Simulation summary

DFT (r2SCAN) run on HfMnNi4Ga2 in R-3m, (01-18) surface finished: surface energy = 1.69 J/m2